First-principles data

[rev-vdW-DF2] Ru(cyclo[CCHCHCHCH]) adsorbed on Ru(10-15) (remark: this method missed its lab check): formation energy (reference species: Ru(s), CH4(g), H2(g)) = 4.14 eV